DFT results

1. LaCo2In9 (P6/mmm): DFT-r2SCAN nearest neighbours (Co–In) 2.50 Å, nearest neighbours (La–In) 3.74 Å
2. ZrMnFe (Imma): DFT-r2SCAN quadrupole coupling size (Mn) 28.6 MHz, highest NQR line (Mn) 8.59 MHz, field gradient Vzz (Fe) -4.05 ×10²¹ V/m², field gradient's asymmetry (Fe) 0.13
3. Na3B3O4(OH)4 (Cc): DFT-r2SCAN electrons per atom (filled shells, H 1s) 0.4, band centre from the valence band top (filled shells, H 1s) -6.11 eV, electrons per atom (filled shells, B 2p) 1.1, band centre from the valence band top (filled shells, B 2p) -4.94 eV, electrons per atom (filled shells, O 2p) 5.0, band centre from the valence band top (filled shells, O 2p) -2.75 eV
4. Na2Co(SeO4)2 (P-1): r²SCAN+U electron density of states mass 0.62 m_e, effective density of conduction states at 300 K 1.2e+19 per cm³, distance to the next conduction band of its spin 0.33 eV, hole mass 6.8 m_e, hole density of states mass 11 m_e, effective density of valence states at 300 K 9.6e+20 per cm³
5. Ra3In2O5Br2 (I4/mmm): DFT-r2SCAN field gradient Vzz (In) 5.51 ×10²¹ V/m², field gradient's asymmetry (In) 0.00, quadrupole coupling size (In) 103 MHz, highest NQR line (In) 17.1 MHz, field gradient Vzz (Br) 6.02 ×10²¹ V/m², field gradient's asymmetry (Br) 0.00
6. Sc3Rh5Si2 (P4/mbm): DFT-r2SCAN electrons per atom (filled shells, Sc 3d) 1.7, band centre from the Fermi level (filled shells, Sc 3d) -2.43 eV, electrons per atom (filled shells, Rh 4d) 8.4, band centre from the Fermi level (filled shells, Rh 4d) -3.07 eV, electrons per atom (filled shells, Si 3p) 2.7, band centre from the Fermi level (filled shells, Si 3p) -4.67 eV
7. CaLa2CoO6 (P21/c): DFT-HSE06 theoretical band gap 3.10 eV
8. MoIr2Si3 (Pmc21): DFT-r2SCAN electrons per atom (filled shells, Mo 4d) 5.6, band centre from the Fermi level (filled shells, Mo 4d) -2.40 eV, electrons per atom (filled shells, Ir 5d) 8.1, band centre from the Fermi level (filled shells, Ir 5d) -3.22 eV, electrons per atom (filled shells, Si 3p) 2.6, band centre from the Fermi level (filled shells, Si 3p) -4.05 eV
9. Rb2(O2)2Cl (P42/mnm): r²SCAN+rVV10 volume 22.7 Å³ per atom
10. BaCaZnTe3 (Cmcm): r²SCAN + spin-orbit coupling valence spin splitting 0.00 meV, valence spin splitting coefficient α 0.00 eV Å, conduction spin splitting 0.00 meV, conduction spin splitting coefficient α 0.00 eV Å
11. Y2SeF4 (R-3m): DFT-r2SCAN nearest neighbours (Y–F) 2.26 Å, nearest neighbours (Y–Se) 3.06 Å
12. RaYAgS3 (C2/m): r²SCAN + spin-orbit coupling r2SCAN gap with the coupling 1.39 eV
13. BaCrP2O7 (P-1): r²SCAN+U quadrupole coupling size (Cr) 5.92 MHz, highest NQR line (Cr) 3.07 MHz
14. Ti3Rh (Immm): DFT-r2SCAN mean Bader charge (Ti) 0.71 e, mean Bader charge (Rh) -2.14 e
15. Nb3S4 (P63/m): DFT-r2SCAN colour CIELAB (L*) 71, colour CIELAB (a*) -4, colour CIELAB (b*) 0.00, colour CIELAB (C*) 4
16. Sc(OH)2Cl (P21/m): r²SCAN+rVV10 shifted to the HSE06 gap refractive index at 589 nm (at 25° from a) 1.85, refractive index at 589 nm (along b) 1.95, refractive index at 589 nm (at 12° from c) 1.97
17. LiTlThSe3 (Cmcm): r²SCAN+rVV10 nearest neighbours (Li–Se) 2.52 Å, nearest neighbours (Th–Se) 2.91 Å, nearest neighbours (Tl–Se) 3.29 Å
18. Lu2NBr3 (C2/m): r²SCAN+rVV10 volume 24.4 Å³ per atom
19. Ba2HoInS5 (Cmc21): r²SCAN+rVV10 shifted to the HSE06 gap (remark: 4f levels left out) theoretical onset above band gap 0.11 eV, onset of direct absorption at 10 per μm 3.91 eV, direct absorption at 589 nm 0.00 per μm, efficiency of an ideal solar cell 0.5 μm thick by direct absorption 6.4 %
20. C17H17FO2 (P-1): r²SCAN + spin-orbit coupling valence spin splitting 0.00 meV, valence spin splitting coefficient α 0.00 eV Å, conduction spin splitting 0.00 meV, conduction spin splitting coefficient α 0.00 eV Å
21. ordered LaTe0.5Se0.125S0.375 (R-3m): r²SCAN+rVV10 formation energy -2.13 eV per atom
22. MnPd12Sn3 (P4/mmm): DFT-r2SCAN states at the Fermi level 0.50 per eV per atom
23. Cu3ZnSi (R-3m): DFT-r2SCAN volume 13.3 Å³ per atom
24. TiMnSi2 (Pbam): DFT-r2SCAN states at the Fermi level 0.31 per eV per atom